DFT results

PBEsol gives TaVB4 (Pmma) a Debye temperature (elastic) of 814.5 K. optPBE-vdW predicts that NbVRu4Zn2 (P4/mmm) has a density of states within about 0.2 eV of the Fermi energy of 0.641 states/eV per atom. HSE06 gives Al4GaN4As (I-4m2) (under uniaxial strain of +1.5% in the [001] direction) a computed energy gap of 0.0 eV. HSE06 gives LaCoRhPt3 (Imma) (remark: not the ground state) a density of states within about 0.4 eV of the Fermi energy of 0.407 states/eV per atom, a spin polarisation near the Fermi level of -3.47 % and a maximum local spin moment of 2.504 Bohr magnetons. r2SCAN predicts that GaBr2I (P6_3/mmc) (remark: doubtful: it relaxed to a cell whose proportions differ from the given one's by over 8%) has a harmonic mean of the directional hole effective masses of 1.084 m_0, a C11 of 9.67 GPa, a C12 of 7.48 GPa, a C13 of 16.95 GPa and a C33 of 46.34 GPa. r2SCAN gives Cd2BiCl (R3m) a volume per atom of 35 A^3/atom. LAK gives Ti2SnS3Se3 (P3m1) a density of states within about 0.2 eV of the Fermi energy of 0.115 states/eV per atom. WC gives CrO (P4_2/mmc) ((001) in-plane biaxial strain of -2.4%) a maximum local spin moment of 2.888 Bohr magnetons.